vdW-DF-cx run on Mn2Fe (space group C2/c, monoclinic) (remark: doubtful: it includes the strain energy of another functional's geometry) finished: formation energy = -0.07 eV per atom
BEEF-vdW run on InGeSb (space group P213, cubic) finished: formation energy = 0.22 eV per atom
GGA-PBEsol run on ZrAu6Al (space group P4/mmm, tetragonal) finished: formation energy = -0.27 eV per atom
r²SCAN run on La3CoAl3Si2 (space group P-62m, hexagonal) finished: formation energy = -0.58 eV per atom
MACE-MPA-0 (machine-learned potential) run on Pb4SnTe5 (space group I4/mmm, tetragonal) finished: formation energy = -0.41 eV per atom
PBEsol+D3(BJ) run on Cs2NaAlBr6 (space group Fm-3m) (remark: doubtful: it includes the strain energy of another functional's geometry) finished: formation energy = -1.79 eV per atom
AM05 run on TaNb2V3Mn6 (space group Cmmm, orthorhombic) (remark: doubtful: it includes the strain energy of another functional's geometry) finished: formation energy = -0.20 eV per atom
r2SCAN+SOC run on MgLaAgAu (space group R3m) finished: formation energy = -0.55 eV per atom
r²SCAN run on AlAgZn (space group P-6m2, hexagonal) finished: formation energy = 0.13 eV per atom
PET-MAD-S 1.6 (machine-learned potential) run on Li4BaSb2 (space group R-3m, rhombohedral) finished: formation energy = -0.93 eV per atom
HSE run on AlInGaBAs4 (space group Pm, monoclinic) finished: formation energy = -0.23 eV per atom
r²SCAN run on Ti3Al5 (space group Pmmm) finished: formation energy = -0.46 eV per atom
HSE run on NbW2Mo (space group F-43m, cubic) finished: formation energy = -0.09 eV per atom
GGA-PBEsol run on Sn3GeTe4 (space group Pm-3m, cubic) finished: formation energy = -0.22 eV per atom
HSE run on Zr2VSi2 (space group P4/mbm) (remark: doubtful: it includes the strain energy of another functional's geometry) finished: formation energy = -0.86 eV per atom
GGA-PBEsol run on Sr2OsGa (space group R3m, rhombohedral) finished: formation energy = -0.02 eV per atom